Calculated properties

| crystal | space group | method | avg. NN distance at the B site (6 neighbors) [Å] |
|---|---|---|---|
| monoclinic Sc₂BN₃ | C2/m | GGA-PBE | 2.086 |
| Y2In3BN6 | Cm | r²SCAN | 2.330 |